Simulation summary

According to GGA-PBEsol, NaRhO2 (Fd-3m) has a ΔEf of -1.21 eV per atom.
According to rVV10, Mg4IrAgSn2 (P-6m2) has a ΔEf of -0.20 eV per atom.
At the r²SCAN level, SrCuN (P4_2/mmc) (remark: doubtful) shows a ΔEf of -0.55 eV per atom.
According to PET-OMAD-S (machine-learned potential), NbRuSi (P-6m2) has a ΔEf of -0.59 eV per atom.
At the GGA-PBEsol level, aluminium orthophosphate (AlPO4) (Cmmm) shows a ΔEf of -2.47 eV per atom. In experiments on AlPO4 (phase not stated), the formation enthalpy is -1733.8 kJ/mol (single crystal, 298 K).
According to LDA, In3PSb2 (I-4m2) (remark: doubtful: it includes the strain energy of another functional's geometry) has a ΔEf of -0.09 eV per atom.
According to r²SCAN, BaAgCuZn (R3m) has a ΔEf of -0.15 eV per atom.
According to r2SCAN-L, CaAuAl4Ge2 (R-3m) (remark: doubtful: it includes the strain energy of another functional's geometry) has a ΔEf of -0.43 eV per atom.
According to HSE, ReVB2 (Amm2) has a ΔEf of -0.67 eV per atom.
According to r²SCAN, Ca2ICl3 (Cm) (remark: doubtful: it includes the strain energy of another functional's geometry) has a ΔEf of -2.53 eV per atom.
According to HSE, ScZn2 (Cmmm) (remark: doubtful: it includes the strain energy of another functional's geometry) has a ΔEf of -0.37 eV per atom.
According to GGA-PBEsol, NiAu2AgIn (P3m1) has a ΔEf of 0.02 eV per atom.
According to optB88-vdW, GeSn2Te3 (P-3m1) has a ΔEf of -0.24 eV per atom.
According to RPA@r2SCAN, LiScSSe (P3m1) (remark: doubtful: it includes the strain energy of another functional's geometry) has a ΔEf of -1.92 eV per atom.
At the r²SCAN level, KGeSb (P63mc) shows a ΔEf of -0.33 eV per atom.
At the OFR2 level, CuInSb (P3m1) shows a ΔEf of 0.08 eV per atom.
At the LDA level, MgCd2Zn2O5 (R3m) (remark: doubtful: it includes the strain energy of another functional's geometry) shows a ΔEf of -1.59 eV per atom.
At the HSE level, SrCaNH (R3m) shows a ΔEf of -0.70 eV per atom.
According to r2SCAN+D3(BJ), P2Te2S (R-3m) has a ΔEf of 0.12 eV per atom.
At the r2SCAN+D3(BJ) level, Cr3Si-type V3Ge shows a ΔEf of -0.41 eV per atom. In experiments on V3Ge (Pm-3n), the formation enthalpy is -141.2 kJ/mol (cubic, 298 K).
At the OFR2 level, Ru2Ti2CN (Pm) (remark: doubtful: it includes the strain energy of another functional's geometry) shows a ΔEf of -0.63 eV per atom.
According to BEEF-vdW, NbRu5Si4 (P4/mmm) has a ΔEf of -0.58 eV per atom.
According to OFR2, Nb4Ta3TiSi4 (C2/m) (remark: doubtful: it includes the strain energy of another functional's geometry) has a ΔEf of -0.49 eV per atom.
According to HSE, Ba2Ga3Al (Cm) (remark: doubtful: it includes the strain energy of another functional's geometry) has a ΔEf of -0.45 eV per atom.